CoGeV (I4mm); PBEsol (remark: without LO-TO splitting); maximum zone-center phonon frequency (no LO-TO splitting): 300 1/cm
Fe5Pb (Cmmm); PET-OMat-S (machine-learned potential) (remark: without LO-TO splitting); maximum zone-center phonon frequency (no LO-TO splitting): 276 1/cm
Ni5Pd2Zn (I4/mmm); MACE-MPA-0 (machine-learned potential) (remark: without LO-TO splitting); maximum zone-center phonon frequency (no LO-TO splitting): 233 1/cm
LuScSe4Tl2 (P2/m); PET-OMat-S (machine-learned potential) (remark: without LO-TO splitting); maximum zone-center phonon frequency (no LO-TO splitting): 218 1/cm
Ag5Al7 (Amm2); MACE-MPA-0 (machine-learned potential) (remark: without LO-TO splitting); maximum zone-center phonon frequency (no LO-TO splitting): 270 1/cm
BiI6InK2 (R3); LDA (remark: without LO-TO splitting); maximum zone-center phonon frequency (no LO-TO splitting): 111 1/cm
AgAu8In2 (C2/m); PET-OMAD-S (machine-learned potential) (remark: without LO-TO splitting); maximum zone-center phonon frequency (no LO-TO splitting): 145 1/cm
AlPTe2Se2 (P1); MACE-MPA-0 (machine-learned potential) (remark: without LO-TO splitting); maximum zone-center phonon frequency (no LO-TO splitting): 368 1/cm
Cu2Nb (P6/mmm); MACE-MPA-0 (machine-learned potential) (remark: without LO-TO splitting); maximum zone-center phonon frequency (no LO-TO splitting): 226 1/cm
Ag2SiSe3 (Cmc21); PBEsol (remark: without LO-TO splitting); maximum zone-center phonon frequency (no LO-TO splitting): 438 1/cm
CoNi4Sr (P-6m2); PET-OMat-S (machine-learned potential) (remark: without LO-TO splitting); maximum zone-center phonon frequency (no LO-TO splitting): 266 1/cm
AgCa2CuMnO2S2 (I-4m2); PET-OMat-S (machine-learned potential) (remark: without LO-TO splitting); maximum zone-center phonon frequency (no LO-TO splitting): 608 1/cm
CoPtAg2Al4 (P4mm); r2SCAN (remark: without LO-TO splitting); maximum zone-center phonon frequency (no LO-TO splitting): 389 1/cm
quaternary Heusler CoCrFeGe (F-43m); LDA (remark: without LO-TO splitting); maximum zone-center phonon frequency (no LO-TO splitting): 259 1/cm
O9Pb3RuTiZr (Amm2); MACE-MPA-0 (machine-learned potential) (remark: without LO-TO splitting); maximum zone-center phonon frequency (no LO-TO splitting): 738 1/cm
O6Sn2TaTi (Fm-3m); PBEsol (remark: without LO-TO splitting); maximum zone-center phonon frequency (no LO-TO splitting): 803 1/cm
InB3N4 (Cm); rev-vdW-DF2 (remark: without LO-TO splitting); maximum zone-center phonon frequency (no LO-TO splitting): 1360 1/cm
RaMgAsH (P3m1); PBEsol (remark: without LO-TO splitting); maximum zone-center phonon frequency (no LO-TO splitting): 949 1/cm
Co4Ga3Zn (R-3m); PET-OMat-S (machine-learned potential) (remark: without LO-TO splitting); maximum zone-center phonon frequency (no LO-TO splitting): 245 1/cm
In2BP2As (Cm); PET-MAD-S 1.6 (machine-learned potential) (remark: without LO-TO splitting); maximum zone-center phonon frequency (no LO-TO splitting): 663 1/cm
Hf3Se2Te4 (P-3m1); HSE06+D3(BJ) (remark: without LO-TO splitting); maximum zone-center phonon frequency (no LO-TO splitting): 224 1/cm
As2CK2 (C2/m); MACE-MPA-0 (machine-learned potential) (remark: without LO-TO splitting); maximum zone-center phonon frequency (no LO-TO splitting): 1001 1/cm
Ti5Ru6Al (Immm); PBEsol (remark: without LO-TO splitting); maximum zone-center phonon frequency (no LO-TO splitting): 344 1/cm
Bi2In2La2O (I4/mmm); PBEsol (remark: without LO-TO splitting); maximum zone-center phonon frequency (no LO-TO splitting): 360 1/cm
ordered Mg0.5Cd0.5Co (P4/mmm); PBEsol (remark: not the ground state; without LO-TO splitting); maximum zone-center phonon frequency (no LO-TO splitting): 326 1/cm
PdSe2Ti6 (P-62m); PET-OMat-S (machine-learned potential) (remark: without LO-TO splitting); maximum zone-center phonon frequency (no LO-TO splitting): 294 1/cm
AuCaP (I-4m2); PET-OMat-S (machine-learned potential) (remark: without LO-TO splitting); maximum zone-center phonon frequency (no LO-TO splitting): 360 1/cm
Au3S3TeV (R3m); r2SCAN (remark: without LO-TO splitting); maximum zone-center phonon frequency (no LO-TO splitting): 387 1/cm
BaP2Ta (R-3m); HSE06 (remark: without LO-TO splitting); maximum zone-center phonon frequency (no LO-TO splitting): 363 1/cm
Os2Au5Si (Pbam); PET-OMat-S (machine-learned potential) (remark: without LO-TO splitting); maximum zone-center phonon frequency (no LO-TO splitting): 341 1/cm
Ga4SnTe7 (Pc); MACE-MPA-0+D3(BJ) (machine-learned potential) (remark: without LO-TO splitting); maximum zone-center phonon frequency (no LO-TO splitting): 224 1/cm
AlCo4Ti5 (P4/mmm); PBEsol (remark: without LO-TO splitting); maximum zone-center phonon frequency (no LO-TO splitting): 322 1/cm